Compound  Symmetry  Method  Result
Tl3I2Cl  C2/c, #15  r2SCAN+rVV10  occupied Cl 3p band centre relative to the VBM -2.39 eV
Cs4TlSbCl12  I41/amd, #141  r2SCAN+rVV10  occupied Sb 5s band centre relative to the VBM -11.03 eV; n(Sb 5p) per atom summed over filled states 2.2; n(Cl 3p) per atom summed over filled states 5.5; occupied Cl 3p band centre relative to the VBM -1.67 eV
K3GaTe3  P21/c  r2SCAN+rVV10  occupied Te 5s band centre relative to the VBM -9.88 eV; n(Te 5p) per atom summed over filled states 4.8; occupied Te 5p band centre relative to the VBM -1.15 eV
KBiSnI6  P312, #149  r2SCAN+rVV10  occupied Sn 5s band centre relative to the VBM -5.10 eV; n(Sn 5p) per atom summed over filled states 1.7; n(I 5p) per atom summed over filled states 5.3; occupied I 5p band centre relative to the VBM -1.76 eV